Computed values

Compound  Space group  System  Theory  Volume per atom [Å^3/atom]
HfMoP2  Imm2  -2.4% uniaxial strain along [001]  DFT (PBE)  16